r2SCAN+U+rVV10 run on Ra2VBr6 (P21/c) finished: ΔE to next VB (same spin) = 0.00 eV
r2SCAN run on CaCo5Zn7 (Imm2) finished: average net Bader charge per Ca atom = 1.36 e, average net Bader charge per Co atom = -0.26 e, average net Bader charge per Zn atom = -0.01 e
HSE06 run on WVCa2O6 (C2/m) finished: computed band gap = 1.16 eV
r2SCAN+U+rVV10 run on TiCa2NaCl8 (P2/m) finished: minimum Ti–Cl interatomic distance = 2.42 Å, minimum Na–Cl interatomic distance = 2.65 Å, minimum Ca–Cl interatomic distance = 2.66 Å
r2SCAN run on YbCa5O6 (C2/m) finished: electron occupation of the 5d subshell per ytterbium atom = 1.0, band center ε_5d − EF of occupied Yb states = -5.64 eV, electron occupation of the 4f subshell per ytterbium atom = 13.8, band center ε_4f − EF of occupied Yb states = -0.08 eV, electron occupation of the 2p subshell per oxygen atom = 5.3, band center ε_2p − EF of occupied O states = -5.28 eV
r2SCAN run on AgCu2Zr2 (P4/mbm) finished: N_4d(EF) of Zr in states/(eV·Zr atom) = 1.56, N_3d(EF) of Cu in states/(eV·Cu atom) = 0.16, N_4d(EF) of Ag in states/(eV·Ag atom) = 0.093
r2SCAN run on Cu3NaK4F12 (Im-3m) finished: average net Bader charge per K atom = 0.90 e, average net Bader charge per Na atom = 0.90 e, average net Bader charge per Cu atom = 1.53 e, average net Bader charge per F atom = -0.76 e
r2SCAN run on cubic sodium tetraselenophosphate finished: electron band mass = 0.55 m0